Computed values

When Ba6Sr5CaMg4 [C2/m] ((010) biaxial strain, ε = -1%) is calculated with MACE-MPA-0 (machine-learned potential), the cell volume per atom is 47.6 Å^3/atom.
When CaPbTe2 [P4/mmm] is calculated with vdW-DF-cx (remark: doubtful: the differences between the cells may be largely numerical noise or rounding), the compression modulus is 48 GPa.
We ran DFT-r2SCAN on SrGaTaO5 [C2/c] (uniaxial strain ε = +0.75% along [010]) and found that its calculated lowest direct bandgap is 4.136 eV.
When TiRh3 [P63/mmc] is calculated with TM, the average DOS within approximately ±0.2 eV of the Fermi level is 0.838 states/eV per atom.
We ran GW (G0W0@PBE) on Rb2AuBr7 [I4/mmm] and found that its calculated E_g is 2.86 eV.
We ran HLE17 on BaCdNH [P6_3mc] and found that its photon energy at which the absorption coefficient reaches 10 μm⁻¹ is 2.787 eV, its R at 589 nm is 21.50 %, its 589 nm refractive index is 2.712, its optical extinction coefficient at a wavelength of 589 nm is 0.199, its 193 nm refractive index is 1.666 and its optical extinction coefficient at a wavelength of 193 nm is 1.117.
When ordered Hg0.4Cd0.6Te [R3m] ((11-20) biaxial strain, ε = +2%) is calculated with PET-OMAD-S (machine-learned potential), the cell volume per atom is 35.1 Å^3/atom.
When Co7Cu [Fm-3m] is calculated with DFT-r2SCAN, the average DOS within approximately ±0.2 eV of the Fermi level is 0.890 states/eV per atom, the spin polarization ratio near the Fermi energy is -68.80 %, the elastic stiffness constant C11 is 199.2 GPa, the elastic stiffness constant C12 is 203.1 GPa, the elastic stiffness constant C44 is 143.4 GPa and the largest on-site spin moment is 1.892 Bohr magnetons.
We ran DD-RSH-CAM on Cs2AuP [Cmcm] and found that its calculated E_g is 1.67 eV.
We ran DFT-PBEsol on Pd3Cd [Pm-3m] and found that its average DOS within approximately ±0.2 eV of the Fermi level is 0.954 states/eV per atom, its Hill shear modulus is 43.71 GPa, its Young's modulus (Voigt–Reuss–Hill average) is 120.7 GPa, its elastic stiffness constant C11 is 196.7 GPa, its elastic stiffness constant C12 is 154.5 GPa and its elastic stiffness constant C44 is 70.87 GPa.
We ran LAK on In4GaPSb4 [R3m] and found that its average DOS within approximately ±0.2 eV of the Fermi level is 0.061 states/eV per atom.
When ZrTeSe4 [C2/m] (-3% biaxial strain in the (100) plane) is calculated with v2-sregTM, the average electron effective mass is 0.48 m₀.
When Hf5ZrAlAs2 [Amm2] is calculated with DFT-HSE06, the calculated E_g is 0.00 eV.
When Ba4Sr3MgGe4 [Pm] ((001) biaxial strain, ε = +1.5%) is calculated with DFT-r2SCAN, the cell volume per atom is 35.0 Å^3/atom.
When Hf4ZrS6Se4 [P3m1] (under 0.5 GPa) is calculated with HSE06+D3, the lattice parameter along the a axis is 3.663 angstrom, the c-axis length is 30.24 angstrom, the density is 6.207 g/cm³, the nearest-neighbor distance averaged over all atoms is 2.568 angstrom, the shortest Zr–neighbor distance in the first coordination shell is 2.542 angstrom and the distance from Zr to its farthest first-shell neighbor is 2.672 angstrom.
When Pb2SnSTeSe [Cm] is calculated with r2SCANh, the calculated E_g is 0.99 eV.